Simulation summary

## BaAu2SnSe4 (space group I222)
r2SCAN+rVV10 results
calculated band gap: 0.81 eV